Pb₂AuI₇ [P1̄] by PBEsol+D3(BJ) (remark: doubtful) → hole eff. mass (directional harmonic avg.) 1.534 m₀
CdHgZn₃Te₅ [R3m] by r2SCAN+D4 → hole eff. mass (directional harmonic avg.) 0.205 m₀
Ba2HfOS3 [Immm] by DFT-PBEsol → hole eff. mass (directional harmonic avg.) 0.599 m₀, Voigt–Reuss–Hill shear modulus 38.18 GPa, Hill-averaged Young's modulus 98.06 GPa, Hill-averaged Poisson ratio 0.284, longitudinal wave velocity of the polycrystalline aggregate 4.708 km s⁻¹
SrRhO6I [P312] by BEEF-vdW → hole eff. mass (directional harmonic avg.) 3.996 m₀
Lu₆TeO₁₂ [R3̄] by r2SCAN+D3(BJ) → hole eff. mass (directional harmonic avg.) 2.155 m₀
KVCl₆ [F4̄3m] by DFT (r2SCAN) (remark: doubtful) → hole eff. mass (directional harmonic avg.) 1.638 m₀
Bi₂O₂BrI [P4mm] by mTASK → hole eff. mass (directional harmonic avg.) 0.703 m₀
Ca4Bi4O8ICl3 [Cm] by DFT (r2SCAN) → hole eff. mass (directional harmonic avg.) 1.657 m₀
RhAl₃S₆ [R3̄] by r2SCAN+D3(BJ)-ATM → hole eff. mass (directional harmonic avg.) 2.328 m₀
WMo₂Se₄Te₂ [Cm], sheet, 2 layers by DFT (LDA) → hole eff. mass (directional harmonic avg.) 1.508 m₀
RbK2V3Cl18 [Imm2] by DFT (r2SCAN) (remark: doubtful) → hole eff. mass (directional harmonic avg.) 1.584 m₀
BiSbO₄ [I4₁/a] by PBEsol+U → hole eff. mass (directional harmonic avg.) 1.964 m₀
HgAlBSnO₆ [R3] by hybrid DFT (HSE06) → hole eff. mass (directional harmonic avg.) 1.660 m₀
KZrO₃ [C2/m] by DFT (r2SCAN) (remark: doubtful: two programs disagree under PBEsol) → hole eff. mass (directional harmonic avg.) 3.077 m₀
HfTiSe₄ [Pc] by DFT-PBEsol (remark: doubtful: the gap is so narrow that the bands may be inverted) → hole eff. mass (directional harmonic avg.) 0.341 m₀
KAlSeS [C2] by PBEsol+D3(BJ) → hole eff. mass (directional harmonic avg.) 0.953 m₀, energy of mixing ΔE_mix (reference states: KAlS₂ and KAlSe₂, both in space group C2/c) 3.746 meV per atom
Sc₃InCr₂O₁₂ [Amm2] by LAK (remark: doubtful) → hole eff. mass (directional harmonic avg.) 2.083 m₀
BaSrInGaO₅ [Cm] by DFT (r2SCAN) (remark: doubtful) → hole eff. mass (directional harmonic avg.) 0.721 m₀
RbCdInI₄Br₂ [C2] by DFT (LDA) (remark: doubtful: it relaxed to a cell whose proportions differ from the given one's by over 8%) → hole eff. mass (directional harmonic avg.) 1.084 m₀, highest Γ-point phonon frequency of the simulation cell 186.7 cm⁻¹
BaAlSnH [P3m1] by vdW-DF-cx → hole eff. mass (directional harmonic avg.) 0.211 m₀
Cs₂SnCl₄Br₂ [I4/mmm] by DFT (LDA) (remark: doubtful) → hole eff. mass (directional harmonic avg.) 1.605 m₀
Ba₂Cu₂Cr₂TeS₅ [Pm] by DFT (r2SCAN) (remark: doubtful) → hole eff. mass (directional harmonic avg.) 1.042 m₀
Mg₂Zn₃Se₅ [I4̄m2] by WC → hole eff. mass (directional harmonic avg.) 0.332 m₀
Mg₅STe₃Se [Cm] by TASK → hole eff. mass (directional harmonic avg.) 0.716 m₀
As₂OS₂ [P1] by rVV10 (remark: doubtful) → hole eff. mass (directional harmonic avg.) 0.536 m₀
Li₄Sn₂S₅O [Cm] by DFT-PBEsol (remark: doubtful) → hole eff. mass (directional harmonic avg.) 2.681 m₀
InGa₃Se₃S [Pm], sheet, 1 layer by r2SCAN+D3(BJ) (remark: doubtful) → hole eff. mass (directional harmonic avg.) 6.146 m₀
RbCdInBr6 [P312] by DFT-PBEsol (remark: doubtful) → hole eff. mass (directional harmonic avg.) 3.771 m₀
Rb₄KF₅ [I4/m] by hybrid DFT (HSE06) (remark: doubtful) → hole eff. mass (directional harmonic avg.) 2.848 m₀
Al₂Te₂BrI [P1] by HSE06+D3 → hole eff. mass (directional harmonic avg.) 0.651 m₀
Ge2O3 [R-3] by DFT (LDA) → hole eff. mass (directional harmonic avg.) 0.736 m₀
Si₄SOSe₆ [Cm] by r2SCAN+D3(BJ) → hole eff. mass (directional harmonic avg.) 2.047 m₀